When Al1 Cu1 Mg2 Se4 in I-42m (+3% biaxial strain in the (100) plane) is calculated with r2SCAN+D4+SOC, the theoretical direct gap E$_g$,dir is 1.873 eV.

When Al1 Au1 Nb1 in I4mm is calculated with r²SCAN, the bulk resistivity × MFP, basal plane is 10.40 10⁻¹⁶ Ω m² and the ρ$_0$ × λ (∥ c) is 26.67 10⁻¹⁶ Ω m².